Relaxed structures from a DFT study of these cases:
- B on C's site with added H near the interface of SiO2 on 4H-SiC(11-20)
- B on C's site near the interface of SiO2 on 4H-SiC(11-20)

They can include metastable forms and reference structures, such as a clean host or a free molecule. Learned potentials proposed many of the starting structures, and made any amorphous part.

A periodic cell (BC79H5O57Si106, charge -2), relaxed in HSE06:
248
Lattice="10.6618 0 0 0 10.0772 0 0.455 0.5969 26.1351" pbc="T T T"
C 8.109 2.114 0.538
Si 2.805 0.149 0.635
C 2.831 2.074 0.592
C 6.42 9.519 0.621
Si 8.122 0.208 0.735
Si 4.577 5.186 0.739
C 4.555 7.074 0.663
C 10.056 7.22 0.749
Si 6.348 7.619 0.677
Si 1.028 2.633 0.78
Si 6.335 2.725 0.785
C 0.94 4.529 0.788
C 6.341 4.595 0.83
Si 9.927 5.35 0.806
C 1.083 9.512 0.758
Si 1.18 7.668 0.904
Si 5.453 0.144 2.173
Si 0.133 0.168 2.237
Si 3.701 2.664 2.198
Si 9.025 2.726 2.155
C 3.69 4.548 2.247
C 7.278 7.105 2.224
Si 9.053 7.768 2.248
C 3.679 9.613 2.197
C 9.021 9.656 2.236
C 5.465 2.032 2.26
C 0.124 2.052 2.264
C 9.033 4.617 2.277
Si 1.918 5.157 2.304
Si 7.256 5.222 2.323
Si 3.725 7.709 2.26
C 1.99 7.028 2.377
C 2.797 2.056 3.738
C 8.137 2.084 3.721
C 6.362 9.612 3.723
Si 2.806 0.164 3.758
Si 8.132 0.192 3.772
Si 1.017 2.677 3.805
Si 6.354 2.678 3.793
C 1.023 4.558 3.822
C 6.355 4.568 3.81
Si 4.585 5.196 3.797
Si 9.918 5.209 3.82
C 4.62 7.096 3.769
C 9.923 7.111 3.783
Si 1.042 7.715 3.835
Si 6.386 7.728 3.775
C 1.033 9.606 3.764
Si 0.137 0.165 5.318
Si 5.467 0.162 5.294
C 0.131 2.055 5.323
C 5.466 2.054 5.309
Si 3.689 2.683 5.302
Si 9.021 2.69 5.303
C 3.696 4.571 5.317
C 9.026 4.577 5.329
Si 7.247 5.203 5.34
C 1.929 7.095 5.344
C 7.261 7.099 5.302
Si 3.707 7.719 5.313
Si 9.029 7.729 5.325
C 3.692 9.61 5.286
C 9.018 9.621 5.297
Si 1.925 5.198 5.352
Si 2.803 0.171 6.842
Si 8.128 0.168 6.848
C 2.799 2.063 6.826
C 8.127 2.061 6.83
C 6.358 4.571 6.843
C 4.591 7.096 6.822
C 9.921 7.102 6.843
C 1.025 9.612 6.843
C 6.356 9.607 6.822
Si 1.026 2.686 6.871
Si 6.349 2.684 6.861
C 1.036 4.572 6.869
Si 4.581 5.2 6.884
Si 9.927 5.205 6.869
Si 1.034 7.722 6.876
Si 6.363 7.717 6.85
C 5.456 2.044 8.374
C 10.791 2.061 8.395
Si 3.689 2.705 8.384
Si 9.018 2.688 8.39
C 3.711 4.583 8.412
C 9.038 4.573 8.374
Si 1.942 5.201 8.422
Si 7.262 5.187 8.381
C 1.923 7.1 8.387
C 7.255 7.091 8.367
Si 3.697 7.722 8.366
Si 9.023 7.719 8.389
C 3.683 9.611 8.358
C 9.018 9.61 8.369
Si 5.458 10.237 8.378
Si 10.792 10.245 8.394
C 6.412 4.498 9.845
C 2.78 2.05 9.88
C 8.135 2.046 9.914
Si 1.017 2.694 9.95
Si 6.358 2.663 9.918
C 1.02 4.577 9.935
Si 9.903 5.205 9.935
C 4.586 7.121 9.853
C 9.927 7.101 9.899
Si 1.028 7.721 9.928
Si 6.365 7.724 9.925
C 1.013 9.617 9.921
C 6.352 9.616 9.905
Si 2.789 10.246 9.908
Si 8.13 10.239 9.92
Si 4.681 5.234 10.051
Si 3.662 2.659 11.424
C 9 4.591 11.449
Si 7.113 5.236 11.449
H 5.524 5.804 11.395
C 1.905 7.1 11.439
C 7.327 7.13 11.427
Si 3.694 7.726 11.416
C 3.665 9.627 11.432
C 9.023 9.622 11.442
C 5.45 2.056 11.461
C 10.775 2.085 11.503
Si 9.001 2.713 11.457
C 3.653 4.498 11.456
Si 1.933 5.202 11.476
Si 9.067 7.734 11.451
Si 5.44 10.244 11.454
Si 10.788 10.262 11.471
C 2.731 2.019 12.908
B 4.645 7.034 12.909
C 8.101 2.039 12.983
Si 6.338 2.665 13.032
C 1.071 4.628 13.049
Si 4.604 5.127 12.981
Si 9.933 5.229 12.95
C 9.959 7.112 12.998
Si 1.081 7.734 13.011
Si 6.401 7.753 12.952
C 1 9.615 13.006
C 6.32 9.656 12.986
Si 2.77 10.222 12.991
Si 8.09 10.23 12.972
Si 1.024 2.731 13.054
C 6.393 4.505 13.063
Si 3.562 2.57 14.436
Si 8.978 2.739 14.423
Si 3.858 7.7 14.43
C 8.989 9.556 14.45
C 9.037 4.615 14.479
Si 7.271 5.298 14.494
C 7.283 7.162 14.521
Si 9.027 7.698 14.521
C 3.693 9.544 14.524
Si 10.691 10.22 14.498
C 5.358 2.029 14.559
C 10.721 2.041 14.581
C 3.697 4.45 14.604
Si 2.004 5.328 14.595
C 2.05 7.222 14.564
Si 5.439 10.218 14.574
H 8.488 9.935 15.346
H 2.887 2.001 15.619
O 5.505 2.698 15.847
O 0.969 5.05 15.829
O 4.731 7.321 15.834
O 3.004 9.545 15.819
O 6.217 9.476 15.828
O 6.41 5.039 15.873
Si 10.029 5.32 15.891
O 9.726 6.928 15.851
Si 1.76 8.437 15.949
O 0.524 9.483 15.874
O 8.462 2.345 15.957
O 0.342 2.433 15.975
Si 4.98 4.275 15.953
Si 6.285 7.826 15.962
Si 9.695 2.824 16.911
O 9.615 4.436 17.21
O 4.363 4.572 17.421
O 6.946 7.525 17.441
O 1.653 7.661 17.366
O 9.695 2.094 18.329
Si 1.726 7.817 18.95
Si 7.162 8.15 18.909
Si 4.558 4.271 18.968
O 8.603 8.906 19.005
O 5.854 9.08 19.18
O 4.077 2.785 19.31
O 3.305 8.026 19.262
O 6.11 4.369 19.39
O 0.636 8.943 19.389
O 3.671 10.423 19.65
O 1.385 6.497 19.84
Si 9.327 2.147 19.886
O 3.706 5.28 19.878
Si 4.4 9.029 19.87
Si 9.837 9.245 20.011
O 7.778 2.494 20.14
O 7.202 7.111 20.148
Si 3.324 1.757 20.259
O 1.744 2.057 20.26
O 9.693 0.701 20.462
O 10.178 3.23 20.727
Si 6.883 3.724 20.65
Si 2.456 5.723 20.781
Si 0.994 3.019 21.314
O 7.745 4.893 21.338
O 1.72 4.45 21.434
O 9.736 8.455 21.411
O 4.597 8.672 21.436
Si 7.183 6.379 21.581
O 3.746 1.791 21.816
O 5.841 3.25 21.77
O 3.034 6.623 22.004
O 5.668 6.386 22.165
Si 4.413 7.383 22.388
Si 5.023 2.223 22.682
O 8.12 7.028 22.726
O 1.018 2.329 22.79
Si 8.996 8.375 22.831
O 5.922 0.944 23.017
O 7.997 9.592 23.158
O 4.396 7.886 23.918
Si 7.209 0.676 23.954
O 8.1 2.031 23.959
O 4.543 2.918 24.044
O 10.136 8.289 23.982
O 10.052 3.777 24.074
Si 0.871 3.143 24.177
O 2.237 4.024 24.358
O 7.609 4.56 24.46
Si 8.66 3.307 24.783
Si 3.649 3.665 25.143
Si 3.963 8.344 25.394
Si 10.306 8.977 25.428
O 6.491 10.479 25.405
O 4.327 5.091 25.55
Si 7.776 5.789 25.534
O 7.453 7.407 25.48
O 3.874 9.981 25.493
O 9.151 10.109 25.545
O 0.777 2.452 25.64
O 0.967 9.954 25.55
H 6.025 2.895 25.745
O 9.385 5.646 25.702
O 2.473 7.744 25.714
H 1.92 5.528 26.055

A periodic cell (BC79H4O57Si106, net moment 1 μB), relaxed in r2SCAN:
247
Lattice="10.6618 0 0 0 10.0772 0 0.455 0.5969 26.1351" pbc="T T T"
C 8.11 2.131 0.507
Si 2.817 0.175 0.601
C 2.833 2.096 0.571
C 4.564 7.097 0.635
Si 6.357 7.643 0.649
C 6.429 9.539 0.617
Si 8.13 0.232 0.703
Si 4.581 5.205 0.692
C 10.064 7.24 0.728
C 1.099 9.532 0.737
Si 1.03 2.654 0.759
Si 6.339 2.746 0.751
C 0.947 4.55 0.76
C 6.349 4.618 0.795
Si 9.934 5.372 0.763
Si 1.189 7.688 0.87
Si 9.034 2.75 2.119
Si 0.142 0.193 2.205
Si 5.464 0.17 2.151
C 5.475 2.059 2.241
Si 3.711 2.69 2.167
C 3.7 4.573 2.218
C 9.042 4.641 2.248
C 7.287 7.128 2.205
Si 3.735 7.733 2.228
Si 9.063 7.792 2.218
C 3.691 9.637 2.171
C 9.031 9.679 2.213
C 0.133 2.077 2.252
Si 1.928 5.184 2.269
Si 7.264 5.245 2.288
C 2 7.054 2.353
Si 2.82 0.19 3.721
Si 8.148 0.217 3.741
C 2.812 2.083 3.721
C 8.151 2.11 3.703
Si 6.399 7.754 3.747
C 1.047 9.631 3.742
C 6.378 9.638 3.707
Si 1.031 2.703 3.779
Si 6.37 2.705 3.764
C 1.036 4.585 3.801
C 6.368 4.595 3.795
Si 4.597 5.222 3.761
Si 9.929 5.235 3.786
C 4.631 7.121 3.753
C 9.935 7.136 3.765
Si 1.055 7.742 3.805
Si 0.157 0.192 5.287
Si 5.488 0.191 5.262
C 0.15 2.083 5.311
C 5.486 2.084 5.297
Si 3.707 2.709 5.272
Si 9.039 2.717 5.274
C 3.71 4.599 5.3
C 9.041 4.603 5.313
Si 1.935 5.227 5.321
Si 7.264 5.231 5.317
C 1.944 7.123 5.33
C 7.275 7.127 5.292
Si 3.721 7.749 5.285
Si 9.046 7.757 5.297
C 3.713 9.637 5.256
C 9.038 9.648 5.277
Si 2.828 0.194 6.794
Si 8.156 0.197 6.816
C 2.822 2.09 6.813
C 8.152 2.091 6.82
Si 1.044 2.712 6.846
Si 6.376 2.712 6.836
Si 4.604 5.234 6.838
Si 9.934 5.234 6.845
C 4.609 7.127 6.82
C 9.937 7.13 6.834
Si 6.383 7.752 6.826
C 1.049 9.642 6.825
C 6.382 9.64 6.803
C 1.048 4.6 6.857
C 6.378 4.601 6.85
Si 1.053 7.753 6.852
Si 5.497 0.194 8.343
C 3.72 9.645 8.316
Si 0.159 0.197 8.366
C 0.156 2.091 8.391
C 5.49 2.09 8.376
Si 3.713 2.724 8.352
Si 9.043 2.714 8.368
C 3.72 4.607 8.38
C 9.047 4.601 8.378
Si 1.941 5.234 8.393
Si 7.271 5.234 8.382
C 1.943 7.129 8.388
C 7.27 7.127 8.367
Si 3.72 7.754 8.354
Si 9.045 7.753 8.366
C 9.048 9.642 8.351
Si 2.824 0.226 9.829
C 2.82 2.118 9.88
C 8.158 2.087 9.911
Si 1.044 2.72 9.937
Si 6.382 2.713 9.919
C 1.054 4.604 9.935
C 6.388 4.601 9.926
Si 4.613 5.235 9.923
Si 9.941 5.234 9.91
C 4.614 7.121 9.888
C 9.938 7.127 9.895
Si 1.044 7.756 9.917
Si 6.391 7.751 9.91
C 1.059 9.65 9.897
C 6.397 9.639 9.876
Si 8.176 10.267 9.893
C 3.711 9.679 11.3
Si 3.71 2.698 11.437
Si 9.048 2.713 11.45
C 9.063 4.597 11.448
C 7.306 7.117 11.444
Si 9.091 7.749 11.446
Si 3.658 7.796 11.36
C 9.093 9.639 11.415
Si 5.504 10.269 11.402
C 5.487 2.091 11.461
C 10.819 2.088 11.506
C 3.732 4.623 11.487
Si 1.95 5.237 11.475
Si 7.283 5.228 11.462
C 1.914 7.126 11.453
Si 10.858 10.263 11.458
C 2.79 1.982 12.907
C 6.486 9.687 12.896
Si 2.866 10.14 12.897
Si 8.207 10.267 12.939
C 8.135 2.088 12.985
Si 6.353 2.692 13.028
C 1.12 4.609 13.046
C 6.381 4.618 13.029
Si 9.984 5.227 12.969
C 9.99 7.109 12.987
Si 6.499 7.799 12.994
C 1.074 9.605 13.014
Si 1.069 2.704 13.065
Si 4.589 5.22 13.076
B 4.541 7.634 13.092
Si 1.116 7.73 13.062
C 4.051 9.106 13.966
Si 3.597 2.55 14.429
Si 9.023 2.728 14.447
C 9.061 9.556 14.437
Si 5.542 10.122 14.439
C 5.362 1.967 14.533
C 9.071 4.605 14.484
Si 7.321 5.291 14.513
C 7.341 7.147 14.533
Si 9.08 7.698 14.508
Si 10.777 10.198 14.528
C 10.767 2.018 14.604
C 3.744 4.468 14.614
Si 2.008 5.29 14.621
C 1.987 7.155 14.682
Si 3.569 8.013 15.283
H 8.558 9.945 15.331
H 2.895 2.03 15.624
O 0.981 4.933 15.835
O 9.807 6.915 15.818
O 6.225 9.431 15.776
O 5.481 2.615 15.859
O 6.462 4.945 15.864
Si 10.053 5.278 15.925
O 4.858 7.19 15.892
O 0.579 9.467 15.92
O 8.477 2.323 15.96
O 0.363 2.38 16.028
Si 5.015 4.218 16.003
Si 6.382 7.796 15.993
Si 1.388 8.099 16.253
O 2.885 8.712 16.582
Si 9.701 2.772 16.96
O 9.609 4.399 17.227
O 4.343 4.532 17.423
O 7.083 7.482 17.425
O 1.016 7.281 17.603
O 9.689 2.041 18.369
Si 7.092 8.101 18.935
Si 4.446 4.272 19.008
O 5.645 8.827 19.039
Si 1.434 7.698 19.116
O 8.435 9.013 19.058
O 3.024 7.976 19.224
O 3.953 2.787 19.33
O 5.995 4.411 19.427
O 0.475 8.961 19.452
O 3.653 10.381 19.569
O 3.538 5.316 19.82
Si 4.213 8.908 19.786
Si 9.266 2.154 19.924
O 7.712 2.53 20.06
O 1.186 6.468 20.142
Si 9.681 9.277 20.079
Si 3.253 1.677 20.243
O 7.209 7.085 20.18
O 1.658 1.919 20.27
O 9.569 0.722 20.57
Si 6.808 3.722 20.646
O 10.146 3.219 20.756
Si 2.371 5.649 20.892
Si 0.953 2.903 21.342
O 4.456 8.566 21.35
O 7.708 4.85 21.35
O 9.603 8.41 21.422
O 1.755 4.293 21.484
Si 7.164 6.339 21.615
O 5.767 3.207 21.742
O 3.692 1.7 21.797
O 3.013 6.495 22.116
O 5.638 6.346 22.158
Si 4.374 7.33 22.387
Si 4.963 2.169 22.657
O 0.972 2.218 22.82
O 8.081 6.96 22.794
Si 8.934 8.329 22.874
O 5.877 0.898 22.989
O 7.937 9.547 23.191
Si 7.165 0.67 23.935
O 8.058 2.03 23.913
O 4.423 7.916 23.888
O 4.515 2.884 24.022
O 10.041 3.765 24.037
O 10.123 8.274 23.975
Si 0.849 3.105 24.167
O 2.213 4 24.33
O 7.598 4.569 24.424
Si 8.639 3.304 24.73
Si 3.637 3.67 25.107
Si 3.974 8.369 25.36
Si 10.312 8.995 25.401
O 6.465 10.508 25.4
O 4.323 5.101 25.508
Si 7.783 5.81 25.485
O 7.468 7.437 25.457
O 0.983 9.966 25.509
O 3.877 10.007 25.457
O 9.163 10.134 25.518
O 0.751 2.454 25.65
H 6.019 2.91 25.723
O 9.393 5.667 25.659
O 2.488 7.756 25.687
H 1.928 5.54 26.023

A periodic cell (BC79H4O57Si106, charge -1), relaxed in r2SCAN:
247
Lattice="10.6618 0 0 0 10.0772 0 0.455 0.5969 26.1351" pbc="T T T"
C 8.11 2.131 0.507
Si 2.818 0.174 0.602
C 2.833 2.095 0.572
C 4.565 7.096 0.632
C 6.431 9.539 0.619
Si 8.132 0.232 0.707
Si 4.582 5.205 0.694
C 10.066 7.24 0.727
Si 6.358 7.643 0.651
C 1.1 9.532 0.737
Si 1.03 2.653 0.761
Si 6.34 2.747 0.754
C 0.948 4.55 0.76
C 6.35 4.618 0.796
Si 9.935 5.371 0.766
Si 1.19 7.688 0.871
Si 9.035 2.75 2.123
Si 0.144 0.193 2.209
Si 5.465 0.17 2.155
C 5.476 2.059 2.24
Si 3.712 2.69 2.17
C 3.701 4.573 2.217
C 9.043 4.641 2.248
C 7.289 7.128 2.203
Si 3.737 7.733 2.229
Si 9.065 7.792 2.221
C 3.692 9.637 2.169
C 9.033 9.679 2.212
C 0.134 2.077 2.251
Si 1.929 5.184 2.272
Si 7.265 5.245 2.291
C 2.001 7.054 2.351
Si 2.821 0.19 3.725
Si 8.149 0.217 3.745
C 2.813 2.083 3.72
C 8.152 2.111 3.702
C 4.633 7.122 3.748
Si 6.401 7.754 3.75
C 1.049 9.632 3.741
C 6.379 9.638 3.706
Si 1.031 2.704 3.783
Si 6.37 2.705 3.768
C 1.037 4.585 3.8
C 6.369 4.595 3.794
Si 4.598 5.223 3.765
Si 9.93 5.235 3.791
C 9.937 7.137 3.763
Si 1.058 7.742 3.808
Si 0.159 0.192 5.292
Si 5.489 0.191 5.267
C 0.151 2.083 5.31
C 5.486 2.085 5.296
Si 3.708 2.71 5.277
Si 9.04 2.718 5.279
C 3.711 4.599 5.299
C 9.042 4.604 5.312
Si 1.936 5.228 5.327
Si 7.265 5.232 5.322
C 1.946 7.124 5.327
C 7.278 7.128 5.288
Si 3.724 7.749 5.287
Si 9.049 7.757 5.301
C 3.714 9.638 5.254
C 9.04 9.649 5.276
Si 2.83 0.195 6.801
Si 8.157 0.198 6.822
C 2.823 2.091 6.812
C 8.153 2.092 6.818
Si 6.375 2.713 6.842
C 6.379 4.602 6.849
Si 4.604 5.236 6.845
C 4.612 7.129 6.812
C 9.941 7.131 6.83
Si 6.386 7.753 6.828
C 1.051 9.642 6.823
C 6.384 9.641 6.8
Si 1.045 2.713 6.852
C 1.049 4.601 6.856
Si 9.935 5.235 6.851
Si 1.057 7.753 6.858
Si 5.497 0.195 8.35
C 3.722 9.646 8.314
C 9.051 9.643 8.349
Si 0.162 0.197 8.373
C 0.157 2.092 8.389
C 5.49 2.091 8.374
Si 3.713 2.726 8.361
Si 9.043 2.716 8.374
C 3.72 4.608 8.38
C 9.047 4.603 8.377
Si 1.943 5.235 8.4
Si 7.27 5.235 8.39
C 1.949 7.13 8.384
C 7.277 7.129 8.357
Si 3.727 7.754 8.357
Si 9.051 7.754 8.37
Si 2.829 0.226 9.841
C 2.82 2.118 9.879
C 8.157 2.088 9.909
Si 1.048 2.723 9.943
Si 6.379 2.717 9.926
C 1.053 4.607 9.935
C 6.387 4.603 9.925
Si 4.608 5.238 9.941
Si 9.942 5.238 9.916
C 4.621 7.123 9.869
C 9.949 7.13 9.89
Si 6.395 7.748 9.908
Si 1.059 7.756 9.928
C 6.399 9.64 9.873
C 1.062 9.651 9.895
Si 8.175 10.268 9.898
C 3.716 9.677 11.298
Si 3.711 2.713 11.444
C 9.058 4.599 11.445
C 7.321 7.122 11.424
Si 9.091 7.749 11.441
Si 3.715 7.798 11.386
C 9.093 9.641 11.413
Si 5.502 10.274 11.408
C 5.485 2.095 11.457
C 10.817 2.089 11.504
Si 9.045 2.717 11.454
C 3.731 4.619 11.495
Si 1.963 5.242 11.482
Si 7.27 5.234 11.473
C 1.935 7.132 11.453
Si 10.858 10.262 11.462
C 2.789 1.975 12.904
Si 6.447 7.811 12.948
C 6.485 9.693 12.891
Si 2.873 10.13 12.898
Si 8.198 10.271 12.94
C 8.131 2.091 12.981
Si 6.345 2.71 13.029
C 1.115 4.607 13.045
C 6.361 4.62 13.028
Si 9.982 5.228 12.967
C 9.989 7.109 12.979
C 1.074 9.602 13.011
Si 1.073 2.703 13.064
Si 4.553 5.32 13.122
B 4.559 7.435 13.076
Si 1.121 7.725 13.059
C 4.028 9.121 13.994
Si 3.587 2.537 14.436
Si 9.017 2.732 14.439
C 9.063 9.557 14.433
Si 5.533 10.117 14.43
C 5.358 1.965 14.528
C 9.06 4.607 14.478
Si 7.302 5.3 14.495
C 7.326 7.155 14.507
Si 9.063 7.698 14.493
Si 10.78 10.194 14.526
C 10.762 2.017 14.602
C 3.716 4.436 14.631
Si 2.001 5.28 14.63
C 1.96 7.147 14.687
Si 3.572 7.978 15.253
H 8.556 9.942 15.326
H 2.895 1.958 15.612
O 0.96 4.933 15.84
O 9.781 6.917 15.815
O 6.23 9.434 15.769
O 5.479 2.607 15.862
O 6.451 4.942 15.854
Si 10.034 5.284 15.917
O 4.861 7.189 15.926
O 0.59 9.47 15.921
O 8.471 2.323 15.956
O 0.357 2.379 16.03
Si 5.004 4.21 15.987
Si 6.378 7.796 15.97
Si 1.39 8.089 16.242
O 2.891 8.652 16.589
Si 9.694 2.779 16.947
O 9.592 4.402 17.226
O 4.354 4.524 17.427
O 7.093 7.494 17.412
O 0.987 7.288 17.607
O 9.679 2.05 18.364
Si 7.098 8.104 18.915
Si 4.454 4.272 19.002
O 5.651 8.83 19.045
Si 1.431 7.7 19.104
O 8.439 9.021 19.062
O 3.023 7.966 19.234
O 3.978 2.783 19.343
O 5.997 4.423 19.445
O 0.487 8.971 19.465
O 3.644 10.377 19.567
O 3.535 5.306 19.821
Si 4.213 8.905 19.776
Si 9.266 2.16 19.917
O 7.711 2.531 20.076
O 1.183 6.472 20.14
Si 9.687 9.286 20.075
Si 3.259 1.676 20.24
O 7.22 7.088 20.168
O 1.667 1.934 20.268
O 9.575 0.731 20.569
Si 6.81 3.727 20.654
O 10.147 3.224 20.753
Si 2.369 5.655 20.885
Si 0.954 2.913 21.337
O 4.454 8.576 21.348
O 7.712 4.855 21.358
O 9.607 8.421 21.423
O 1.748 4.305 21.491
Si 7.167 6.348 21.602
O 3.697 1.694 21.797
O 5.772 3.213 21.757
O 5.641 6.357 22.15
O 3.016 6.498 22.111
Si 4.375 7.337 22.379
Si 4.964 2.168 22.659
O 0.973 2.224 22.817
O 8.081 6.968 22.788
Si 8.936 8.334 22.87
O 5.879 0.899 22.993
O 7.939 9.55 23.193
Si 7.167 0.673 23.938
O 8.06 2.032 23.914
O 4.422 7.917 23.885
O 4.51 2.878 24.025
O 10.042 3.766 24.039
O 10.122 8.276 23.975
Si 0.851 3.108 24.166
O 2.215 4.003 24.33
O 7.601 4.571 24.425
Si 8.641 3.305 24.733
Si 3.636 3.669 25.11
Si 3.976 8.368 25.359
Si 10.313 8.995 25.403
O 6.467 10.51 25.402
O 4.326 5.099 25.507
Si 7.784 5.81 25.487
O 7.469 7.437 25.455
O 0.983 9.967 25.508
O 3.878 10.007 25.456
O 9.163 10.135 25.518
O 0.754 2.455 25.647
H 6.022 2.914 25.723
O 9.395 5.669 25.66
O 2.488 7.757 25.685
H 1.929 5.54 26.023

A periodic cell (BC79H4O57Si106, charge -2, net moment 1 μB), relaxed in r2SCAN:
247
Lattice="10.6618 0 0 0 10.0772 0 0.455 0.5969 26.1351" pbc="T T T"
C 8.108 2.127 0.506
Si 2.814 0.171 0.613
C 2.832 2.092 0.577
C 4.559 7.087 0.632
C 6.423 9.541 0.609
Si 8.129 0.225 0.709
Si 4.58 5.201 0.702
C 10.063 7.238 0.725
Si 6.347 7.647 0.657
C 1.097 9.529 0.728
Si 1.034 2.653 0.774
Si 6.335 2.74 0.763
C 0.945 4.547 0.76
C 6.348 4.612 0.801
Si 9.933 5.37 0.772
Si 1.189 7.685 0.875
Si 5.461 0.15 2.15
Si 9.037 2.747 2.127
Si 0.15 0.19 2.207
C 5.473 2.051 2.246
Si 3.708 2.685 2.179
C 3.698 4.568 2.22
C 9.044 4.637 2.249
C 7.287 7.124 2.198
Si 3.747 7.736 2.234
Si 9.06 7.789 2.222
C 3.689 9.632 2.169
C 9.031 9.677 2.212
C 0.134 2.073 2.256
Si 1.926 5.182 2.275
Si 7.265 5.245 2.294
C 2 7.051 2.352
Si 2.815 0.186 3.716
C 2.812 2.079 3.729
C 8.153 2.109 3.703
Si 6.391 7.76 3.736
C 1.044 9.627 3.738
C 6.378 9.64 3.707
Si 8.143 0.218 3.753
Si 1.033 2.7 3.787
Si 6.37 2.702 3.771
C 1.035 4.581 3.803
C 6.369 4.593 3.794
Si 4.597 5.223 3.766
Si 9.929 5.234 3.79
C 4.628 7.116 3.752
C 9.931 7.132 3.759
Si 1.052 7.743 3.813
Si 0.158 0.177 5.289
Si 5.496 0.192 5.266
C 0.15 2.076 5.313
C 5.486 2.084 5.3
Si 3.709 2.707 5.28
Si 9.039 2.715 5.279
C 3.714 4.595 5.301
C 9.041 4.601 5.314
Si 1.939 5.227 5.324
Si 7.264 5.233 5.319
C 1.946 7.12 5.326
C 7.275 7.128 5.282
Si 3.722 7.748 5.283
Si 9.051 7.758 5.297
C 3.714 9.638 5.255
C 9.041 9.646 5.276
Si 2.831 0.195 6.801
Si 8.154 0.195 6.813
C 2.823 2.09 6.816
C 8.152 2.089 6.822
Si 6.376 2.712 6.84
Si 4.606 5.236 6.841
Si 9.938 5.234 6.846
C 4.61 7.128 6.81
C 9.939 7.127 6.83
Si 1.053 7.755 6.847
Si 6.383 7.754 6.823
C 1.054 9.642 6.826
C 6.383 9.638 6.801
Si 1.046 2.71 6.85
C 1.051 4.599 6.856
C 6.38 4.601 6.851
C 3.723 9.644 8.317
C 9.053 9.643 8.348
Si 5.498 10.264 8.345
Si 0.167 0.196 8.37
C 0.157 2.091 8.392
C 5.49 2.087 8.377
Si 3.712 2.724 8.359
Si 9.044 2.714 8.371
C 3.721 4.607 8.381
C 9.05 4.601 8.377
Si 1.944 5.235 8.394
Si 7.273 5.235 8.385
C 1.949 7.13 8.38
C 7.278 7.127 8.355
Si 3.73 7.754 8.351
Si 9.051 7.753 8.363
Si 2.83 10.301 9.834
C 2.821 2.116 9.882
C 8.158 2.087 9.91
Si 1.049 2.722 9.939
Si 6.38 2.715 9.922
C 1.056 4.606 9.936
C 6.389 4.601 9.924
Si 4.611 5.237 9.935
Si 9.944 5.237 9.909
C 4.621 7.121 9.869
C 9.95 7.129 9.887
Si 6.395 7.749 9.898
Si 1.06 7.756 9.921
C 1.064 9.649 9.897
C 6.402 9.64 9.875
Si 8.177 10.267 9.893
C 3.718 9.677 11.298
Si 3.711 2.712 11.44
Si 9.046 2.715 11.45
C 9.06 4.597 11.444
C 7.322 7.122 11.422
Si 9.093 7.749 11.434
Si 3.717 7.797 11.381
C 9.095 9.64 11.413
Si 5.505 10.273 11.404
C 5.486 2.094 11.459
C 10.818 2.087 11.505
C 3.734 4.618 11.495
Si 1.966 5.241 11.476
Si 7.272 5.234 11.467
C 1.937 7.131 11.451
Si 10.859 10.259 11.456
C 2.789 1.975 12.905
Si 6.448 7.81 12.942
C 6.488 9.691 12.892
Si 2.875 10.129 12.895
Si 8.201 10.268 12.935
C 8.132 2.089 12.982
Si 6.346 2.708 13.025
C 1.117 4.605 13.044
C 6.364 4.619 13.027
Si 9.983 5.226 12.961
C 9.991 7.108 12.977
C 1.077 9.601 13.011
Si 1.073 2.701 13.06
Si 4.556 5.318 13.115
B 4.562 7.431 13.074
Si 1.123 7.724 13.051
C 4.028 9.127 13.997
Si 3.588 2.537 14.433
Si 9.018 2.73 14.436
C 9.066 9.556 14.433
Si 5.536 10.117 14.426
C 5.36 1.964 14.527
C 9.062 4.606 14.477
Si 7.303 5.299 14.492
C 7.329 7.154 14.505
Si 9.065 7.697 14.487
Si 10.783 10.191 14.523
C 10.762 2.015 14.603
C 3.719 4.436 14.63
Si 2.003 5.278 14.623
C 1.962 7.145 14.683
Si 3.575 7.974 15.246
H 8.56 9.94 15.326
H 2.9 1.962 15.613
O 0.963 4.932 15.838
O 9.784 6.916 15.813
O 6.232 9.435 15.77
O 5.482 2.608 15.863
O 6.453 4.943 15.854
Si 10.037 5.283 15.911
O 4.864 7.189 15.928
O 0.593 9.469 15.921
O 8.471 2.325 15.956
O 0.357 2.376 16.035
Si 5.006 4.21 15.982
Si 6.381 7.797 15.964
Si 1.392 8.085 16.235
O 2.893 8.644 16.587
Si 9.692 2.782 16.946
O 9.596 4.405 17.224
O 4.355 4.523 17.424
O 7.094 7.497 17.41
O 0.989 7.285 17.603
O 9.669 2.057 18.367
Si 7.097 8.104 18.913
Si 4.455 4.271 18.999
O 5.651 8.832 19.047
Si 1.432 7.699 19.098
O 8.438 9.022 19.064
O 3.023 7.971 19.233
O 3.964 2.788 19.344
O 6.002 4.41 19.434
O 0.486 8.968 19.46
O 3.648 10.381 19.565
O 3.546 5.314 19.817
Si 4.213 8.908 19.778
Si 9.265 2.16 19.922
O 7.71 2.525 20.093
O 1.187 6.468 20.132
Si 9.689 9.283 20.077
Si 3.258 1.676 20.246
O 7.217 7.084 20.16
O 1.663 1.924 20.276
O 9.581 0.729 20.567
Si 6.805 3.726 20.658
O 10.15 3.224 20.754
Si 2.375 5.654 20.88
Si 0.955 2.909 21.345
O 4.45 8.578 21.348
O 7.708 4.858 21.353
O 9.614 8.416 21.42
O 1.758 4.3 21.477
Si 7.162 6.351 21.6
O 3.7 1.691 21.799
O 5.754 3.227 21.752
O 5.634 6.359 22.139
O 3.012 6.501 22.105
Si 4.371 7.341 22.385
Si 4.965 2.171 22.664
O 0.973 2.226 22.822
O 8.075 6.976 22.777
Si 8.937 8.337 22.87
O 5.898 0.911 22.972
O 7.948 9.563 23.169
Si 7.182 0.683 23.931
O 8.074 2.042 23.9
O 4.416 7.916 23.886
O 4.509 2.873 24.028
O 10.047 3.77 24.041
O 10.117 8.271 23.974
Si 0.854 3.11 24.177
O 2.222 3.998 24.324
O 7.603 4.574 24.423
Si 8.644 3.31 24.743
Si 3.638 3.664 25.122
Si 3.972 8.364 25.369
Si 10.309 8.992 25.406
O 6.476 10.521 25.384
O 4.328 5.096 25.506
Si 7.779 5.808 25.498
O 7.459 7.431 25.453
O 0.978 9.96 25.492
O 3.878 10.002 25.458
O 9.157 10.132 25.512
O 0.757 2.456 25.653
H 6.02 2.918 25.726
O 9.391 5.665 25.663
O 2.483 7.752 25.682
H 1.929 5.538 26.025
